crystal, symmetry, system, functional, result
UIr3, Pm-3m, (111) surface, RPBE, RPBE adsorption energy of H -0.46 eV; RPBE adsorption energy of S -2.027 eV; ΔE_H* − ΔE_S* (RPBE) 1.56 eV
Ba16Co15CrO48, P-1, -, r2SCAN+U, volume 13.4 Å^3/atom
ordered MgTe0.25Se0.5S0.25(100) surface, P-4m2, -, r2SCAN+rVV10, χ (semilocal DFT) 3.33 eV; ionization potential (semilocal DFT) 5.82 eV
MoSi2Zr2(310) surface, P4/mbm, -, DFT-r2SCAN, work function Φ 4.22 eV
Ga8N7O16PZn16, Pm, -, B3LYP, computed Eg^SOC 2.38 eV; crystallographic density Dx 5.53 g/cm^3; energy relative to competing phases 44 meV/atom
ordered Hg0.2Cd0.8Te, I-4, -, DFT-r2SCAN, modulus of rigidity (G) 14 GPa; Young's modulus E 38 GPa
KAlSb4, Pnma, -, DFT-HSE06, computed minimum direct band gap 0.73 eV; computed Eg^SOC 0.65 eV
BiLaSn, P4/nmm, -, r2SCAN+rVV10, magnetization M 0.00 Bohr magnetons per atom